Simulation summary

We ran LAK ΔSCF on r²SCAN geometries on an In atom (with a share of the trapped electrons; neighbours O at 2.12, 2.20 and 2.20 Å; nearest metal In at 2.88 Å; 5.23 Å from the defect) at interstitial H (charge -1; as a hydroxyl; nearest metals In at 2.5 Å, Ga at 2.5 Å, Ga at 2.6 Å, Zn at 2.6 Å and In at 3.1 Å) in a-InGaZnO4 at a low density of 5.53 g/cm³ (remark: not checked against measurements; a learned potential made the glass; metals trap two of the electrons, and in HSE06 such forms are almost never as stable as charge +1; includes a lasting rearrangement of the glass; without the cell's charged background, about 0.2 eV higher per unit of positive charge) and found that its core-level In 3d binding-energy shift (relative to its element's mean in the defect-free film) is -0.36 eV.